DFT results

1. MnFeNi4Cu2N2 in I4/mmm: GGA-PBEsol (remark: not the ground state) bulk modulus K 195 GPa
2. Ge2S3Te in Pmn21: rVV10 lowest optical phonon frequency at Γ (imaginary shown as negative) -25.21 1/cm
3. AuBa2P in R-3m, No. 166: GW (G₀W₀@r2SCAN) calculated lowest direct band-gap energy E_dir 1.237 eV
4. ordered K0.5Rb0.5SrBi in P4mm, No. 99: SG4 highest Gamma-point phonon wavenumber of the calculated cell 143.9 1/cm, ΔE_mix vs. P4/nmm RbSrBi and P4/nmm KSrBi 0.948 meV/atom
5. RbClF in I4/mmm, No. 139: r2SCAN+D4 mean atomic volume 24.4 Å^3/atom
6. AgSr2 in Pnnm, No. 58: GGA-PBEsol lowest optical phonon frequency at Γ (imaginary shown as negative) 39.47 1/cm
7. MnCo4InGa2 in Pmmm: SevenNet-l3i5 (machine-learned potential) (remark: doubtful: it relaxed to a cell whose proportions differ from the given one's by over 8%) formation enthalpy -0.10 eV per atom
8. Hf6Nb2MoIn3 in Cmmm: GGA-PBEsol formation enthalpy -0.19 eV per atom